Computed values

1. Fe6Co2Pt in Immm, orthorhombic: PBEsol (remark: doubtful: the cell and its end members may not have kept one structure) mixing enthalpy with respect to I4/mmm Co8Pt and I4/mmm Fe8Pt -9.213 meV per atom